First-principles data

At the r²SCAN level, Ta4V5CrGe2 (space group Amm2) shows a crystallographic density D<sub>x</sub> of 11.02 g/cc, a cohesive energy of 5.81 eV atom⁻¹ and a DOS(E<sub>F</sub>) of 0.94 per eV per atom. According to r²SCAN, Tl<sub>3</sub>VO<sub>4</sub> (space group No. 44) has a crystallographic density D<sub>x</sub> of 7.68 g/cc, an energy above the convex hull of competing phases of 7 meV/atom and a cohesive energy of 4.46 eV atom⁻¹. When SnSe (Pnma) is measured, the cohesive energy is 619 kJ/mol (heats of formation). When SnSe (orthorhombic distorted rock salt, Pnma) is measured, the density is 6.18 g/cm³ (300 K). At the r²SCAN level, π-SnSe (space group No. 198) shows a crystallographic density D<sub>x</sub> of 5.67 g/cc, an energy above the convex hull of competing phases of 12 meV/atom and a cohesive energy of 3.34 eV atom⁻¹. According to r²SCAN, TlTaWO<sub>6</sub> (space group No. 46) has a crystallographic density D<sub>x</sub> of 7.82 g/cc, an energy above the convex hull of competing phases of -27 meV/atom and a cohesive energy of 6.35 eV atom⁻¹.